formula	symmetry	lab value	theory	bulk modulus K [GPa]
cubic LaBiAl2O6	Fm-3m	-	PBEsol	206
MnCo3	Pm-3m	-	MEAM (force field)	190
monoclinic Mg5Cd2O7	C2/m	-	SevenNet-0 (machine-learned potential)	143
monoclinic PtRu2CoSi4	Pm	-	SevenNet-0 (machine-learned potential)	193
trigonal Cu2BiGaO4	P-3m1	-	PBEsol	115
orthorhombic ordered Mg0.5Zn0.5F2	Cmmm	-	SevenNet-0 (machine-learned potential)	93
pyrite-type IrO2	-	-	r2SCAN	327
tetragonal KLaMoO4	P4/nmm	-	MACE-MPA-0 (machine-learned potential)	78
InP	R-3m	InP (cubic, F-43m): bulk modulus 71 GPa	PBEsol	59
In4Se3S	P3m1	-	PET-OMAD-S+D3(BJ) (machine-learned potential)	36
bcc Ta	-	bulk modulus 194.2 GPa (298 K, isothermal, ultrasonic)	PBE	203
orthorhombic ordered PbS0.5Se0.5	Imma	-	PET-OMAD-S (machine-learned potential)	50